DFT results

Rh4ZnCaO8 (space group F-43m, #216); MACE-MPA-0 (machine-learned potential); B_0: 150 GPa
Hf3Zr2N5 (space group R-3m); SevenNet-0 (machine-learned potential); B_0: 271 GPa
HfSe2 (space group P63/mmc, #194); PBE+D3(BJ); B_0: 41 GPa
MoVGeSi3 (space group Amm2, #38); PET-OMat-S (machine-learned potential); B_0: 172 GPa
ordered GaP0.8As0.2 (space group R3m, #160); PET-OMAD-S (machine-learned potential); B_0: 75 GPa
YAlN2 (space group P4/mmm); GGA-PBEsol; B_0: 186 GPa
Ni2CuInSb (space group P3m1); MACE-MPA-0 (machine-learned potential); B_0: 104 GPa
ordered Ga0.2Al0.8P (space group Imm2, #44); MACE-MPA-0 (machine-learned potential); B_0: 92 GPa